Simulation summary

Calculations on the (100) Hf1 Te8 W1 surface (#89) (19.4 Å thin film) with PBEsol yield a surface energy of 0.22 J/m².
With PBE, we obtain for the (110) zinc-blende MgTe surface (6.9 Å thin film) an EA of 3.35 eV.
With PBE, we obtain for a neutral Rh vacancy (VRh) in rutile RhO₂ (24 atoms/cell) a density of states within about 0.4 eV of the Fermi energy of 0.710 states/eV per atom.
Experimentally, VO2 (P21/c) has a work function of 4.81 eV. Calculations on the (100) rutile VO₂ surface (11.5 Å thin film) with LDA yield a WF of 5.96 eV.